First-principles data

When Sc4Pt2AgAu (#166) is calculated with r2SCAN, the ωp is 4.83 eV, the Fermi velocity vF (rms) is 5.08 ×10⁵ m/s, the ρ0λ product is 11.3 ×10⁻¹⁶ Ω m², the minimum plasma energy ħω_p is 4.58 eV, the highest plasma frequency ωp in any direction is 4.95 eV and the product of bulk resistivity and mean free path (ρ0λ) along the optimal axis is 10.8 ×10⁻¹⁶ Ω m².
We ran r2SCAN on CaZrNi2 (P4/mmm) (remark: metallic, and in good metals electrons carry most of the heat) and found that its B/G is 2.14, its longitudinal sound velocity vL is 4.78 km/s, its transverse speed of sound is 2.57 km/s, its average speed of sound is 2.86 km/s, its T_Debye is 324 K and its amorphous limit of the lattice thermal conductivity is 0.79 W/mK.
When ordered Rb0.5Na0.5CaI3 (#146) is calculated with r2SCAN+rVV10, the ⟨V_Bader⟩(Rb) is 29.9 Å3, the ⟨V_Bader⟩(Na) is 11.0 Å3, the ⟨V_Bader⟩(Ca) is 14.7 Å3 and the ⟨V_Bader⟩(I) is 56.5 Å3.
When BaZnIn (#187) is calculated with r2SCAN, the average QTAIM charge of Ba is 1.21 e, the average QTAIM charge of Zn is -0.45 e and the average QTAIM charge of In is -0.76 e.
When Cs3Pb2PaTe6 (#12) is calculated with r2SCAN+rVV10 shifted to the HSE06 gap, the calculated offset of the absorption onset above the band gap is 0.23 eV, the lowest photon energy with direct absorption coefficient α_dir ≥ 10 μm⁻¹ is 2.35 eV, the α_direct at λ = 589 nm is 0.13 per μm and the photovoltaic efficiency limit of a 0.5 μm film from direct optical transitions is 16.9 %.
When ScHfMn4 (#216) is calculated with r2SCAN, the elastic modulus c11 is 178 GPa, the elastic modulus c12 is 35.1 GPa and the elastic modulus c44 is 91.5 GPa.
We ran r2SCAN on Li2CaHgCl6 (R3) and found that its heat of formation is -1.86 eV atom⁻¹.
We ran r2SCAN+rVV10 shifted to the HSE06 gap on Ac2MgN2Br2 (#139) and found that its refractive index for 589 nm light polarised normal to the c axis is 2.37 and its real part of the refractive index for E ∥ c at 589 nm is 2.49.
When La2Cu3Ga (#25) is calculated with r2SCAN, the real part of the relative permittivity at 633 nm is -11 and the imaginary part of the dielectric function at 633 nm is 11.
We ran r2SCAN on MgPd5Sb (#123) and found that its D(EF) is 0.25 per eV per atom.
When LaPdGaN (#129) is calculated with r2SCAN, the λ_dip (reflectance) is 470 nm and the reflectance at the dip is 26 %.
When EuZn2Sn2 (P4/nmm) is calculated with r2SCAN, the magnetization M is 0.00 μB per atom.
We ran r2SCAN on MgInGa2 (Pmmn) and found that its density ρ is 5.66 g/cm3.
When Fr2Pd3US6 (#69) is calculated with r2SCAN+rVV10, the nearest-neighbour bond length d(Pd–S) is 2.35 Å, the nearest-neighbour bond length d(U–S) is 2.72 Å and the nearest-neighbour bond length d(Fr–S) is 3.45 Å.
We ran r2SCAN+U on Cs2LiTi3F12 (R-3m) and found that its saturation magnetic polarisation Js is 0.12 T.
We ran r2SCAN on LaYIrPd (F-43m) and found that its total DOS at the Fermi energy calculated with SOC is 0.57 per eV per atom.